Calculated properties

Au$_2$BaSi [P6$_3$/mmc, hexagonal] by MACE-MPA-0 (machine-learned potential) -> Voigt–Reuss–Hill shear modulus 16.36 GPa, Young's modulus E in the Hill approximation 44.32 GPa, elastic modulus C$_{11}$ 90.26 GPa, elastic modulus C$_{12}$ 54.44 GPa, elastic modulus C$_{13}$ 35.75 GPa, elastic modulus C$_{33}$ 53.15 GPa
TiAg [R-3m] by EAM (force field) -> Voigt–Reuss–Hill shear modulus 31.13 GPa, Young's modulus E in the Hill approximation 85.26 GPa, energy relative to the P4/mmm phase -23.68 meV atom⁻¹, VRH Poisson's ratio 0.369, polycrystalline longitudinal sound velocity 4.535 km/s, polycrystalline shear wave velocity 2.063 km/s
MgCd2Zn3S6 [P3m1], P3m1 order with 21% unlike pairs by PET-MAD-S 1.6+D3(BJ) (machine-learned potential) -> Voigt–Reuss–Hill shear modulus 22.63 GPa, Young's modulus E in the Hill approximation 61.08 GPa, elastic modulus C$_{11}$ 102.8 GPa, elastic modulus C$_{12}$ 49.57 GPa, elastic modulus C$_{13}$ 45.12 GPa, elastic modulus C$_{33}$ 125.8 GPa
CrVTa$_3$N$_5$ [R3m, rhombohedral] by PET-OMat-S (machine-learned potential) -> Voigt–Reuss–Hill shear modulus 84.57 GPa, Young's modulus E in the Hill approximation 229.1 GPa, elastic modulus C$_{11}$ 382.8 GPa, elastic modulus C$_{12}$ 211.9 GPa, elastic modulus C$_{13}$ 211.1 GPa, elastic modulus C$_{33}$ 337.3 GPa
Zr3Rh4Ni [P4/mmm] by PET-OMat-S (machine-learned potential) -> Voigt–Reuss–Hill shear modulus 32.03 GPa, Young's modulus E in the Hill approximation 90.11 GPa, elastic modulus C$_{11}$ 211.9 GPa, elastic modulus C$_{12}$ 104.1 GPa, elastic modulus C$_{13}$ 164.2 GPa, elastic modulus C$_{33}$ 192.2 GPa
Pd2Ni [P-3m1] by PET-OMat-S (machine-learned potential) -> Voigt–Reuss–Hill shear modulus 58.90 GPa, Young's modulus E in the Hill approximation 158.4 GPa, elastic modulus C$_{11}$ 256.5 GPa, elastic modulus C$_{12}$ 132.9 GPa, elastic modulus C$_{13}$ 113.9 GPa, elastic modulus C$_{33}$ 294.2 GPa
Co$_4$RuW [F$\bar{4}$3m, cubic] by PET-OMat-S (machine-learned potential) -> Voigt–Reuss–Hill shear modulus 111.0 GPa, Young's modulus E in the Hill approximation 266.8 GPa, elastic modulus C$_{11}$ 308.4 GPa, elastic modulus C$_{12}$ 69.48 GPa, elastic modulus C$_{44}$ 105.7 GPa, VRH Poisson's ratio 0.202
Sn$_2$BO$_3$Br [P321, trigonal], keeping the Pb$_2$BO$_3$Br lattice by AM05 -> Voigt–Reuss–Hill shear modulus 11.42 GPa, Young's modulus E in the Hill approximation 29.39 GPa, elastic modulus C$_{11}$ 61.27 GPa, elastic modulus C$_{12}$ 32.16 GPa, elastic modulus C$_{13}$ 5.74 GPa
Ti$_5$Co$_6$Mo [Cmmm, orthorhombic] by PET-OMat-S (machine-learned potential) -> Voigt–Reuss–Hill shear modulus 65.16 GPa, Young's modulus E in the Hill approximation 172.4 GPa, VRH Poisson's ratio 0.323, polycrystalline longitudinal sound velocity 5.896 km/s, polycrystalline shear wave velocity 3.017 km/s, θ$_D$ from the mean sound velocity 424.5 K
ZnSn$_2$PbS$_4$ [P2/m, monoclinic] by PET-OMat-S (machine-learned potential) -> Voigt–Reuss–Hill shear modulus 16.44 GPa, Young's modulus E in the Hill approximation 44.80 GPa, VRH Poisson's ratio 0.362, polycrystalline longitudinal sound velocity 3.676 km/s, polycrystalline shear wave velocity 1.708 km/s, θ$_D$ from the mean sound velocity 199.9 K
B$_4$P$_2$AsSb [P3m1, trigonal] by GFN1-xTB (tight binding) -> Voigt–Reuss–Hill shear modulus 117.3 GPa, Young's modulus E in the Hill approximation 279.7 GPa, elastic modulus C$_{11}$ 328.0 GPa, elastic modulus C$_{12}$ 73.05 GPa, elastic modulus C$_{13}$ 45.34 GPa, elastic modulus C$_{33}$ 379.4 GPa
RhW$_5$ [P4/mmm, tetragonal] by r2SCAN meta-GGA (remark: doubtful) -> Voigt–Reuss–Hill shear modulus 102.2 GPa, elastic modulus C$_{11}$ 420.6 GPa, elastic modulus C$_{12}$ 258.3 GPa, elastic modulus C$_{13}$ 250.2 GPa, VRH Poisson's ratio 0.349, polycrystalline longitudinal sound velocity 4.940 km/s